Computed values

zinc titanium nitride in P-4m2 by HSE → theoretical minimum direct band gap 4.02 eV
RbNa2Au3Bi2 in R-3m by r²SCAN+rVV10 → volume 27 Å³ per atom